DFT results

Within r²SCAN, Sn impurity at the (10-12) symmetric tilt boundary with [1-210] tilt axis in hexagonal close-packed Ru (replacing ruthenium 2.9 Å from the grain-boundary plane, one solute atom for every 0.69 nm²) (remark: this method missed its lab check) is found to have an E_seg relative to a substitutional site in bulk Ru (negative if bound) of -0.23 eV.